DFT results

| Crystal | System | Functional | Remark | Result |
|---|---|---|---|---|
| Si<sub>2</sub>Cl<sub>6</sub>(ads) on CoSi<sub>2</sub>(111) (Si-term., 3.6 CO/nm² preadsorbed) | surface cell area 1.12 nm² | rev-vdW-DF2 | - | max. Cl-Si bond length (adsorbate) 2.06 angstrom; silicon–silicon bond length in the adsorbate 2.34 angstrom |
| SiHCl<sub>3</sub>/C54-TiSi<sub>2</sub>(111) (Si termination, I precoverage 5.9 nm⁻²) | surface cell area 1.36 nm² | rev-vdW-DF2 | the layer has a lower arrangement that the search missed | max. Cl-Si bond length (adsorbate) 2.05 angstrom; Si–H bond distance in the adsorbate 1.48 angstrom |